Calculated properties

According to rev-vdW-DF2//r²SCAN+rVV10, the etch reaction HfF4(s) + 4 HCl(g) → HfCl4(g) + 4 HF(g) of bulk solid phase of HfF4 in C2/c (remark: only r2SCAN+rVV10 has a lab check's verdict) has an energy of the overall reaction per atom removed of 2.81 eV.
At the rev-vdW-DF2 level, an ordered monolayer of the sulfonic acid C4H10O3S (R-SO3H → RSO3* + ½ H2, R = butyl) on clean Ru(0001) single-crystal surface (surface density 4.54 molecules per nm², 2 in each cell) shows a number of gauche dihedrals in the tail chains of 0 per cell, an average number of molecule–surface bonds of 3 per molecule and a mean d(O_mol–Ru_surf) of 2.21 Å.